## CdZn2S2Se (P3m1)
DFT-PBEsol results
heat of formation: -0.69 eV per atom

## CsCl-type CuZr, -3% isotropic strain within the (111) plane
DFT-PBEsol results
magnetic moment per atom: 0.00 μB per atom

## HgMgS2 (P3m1), -1% axial strain in the [0001] direction
DFT-PBE results
minimum optical phonon frequency ω_min at the Γ point (imaginary modes negative): 47.39 cm-1

## W4Mo3 (C2/m), +1.5% strain along the [001] axis, no transverse cell relaxation
EAM (force field) results
total energy per atom referenced to zero strain: 5.238 meV atom⁻¹
applied uniaxial stress (σ > 0 for tension): 6.951 GPa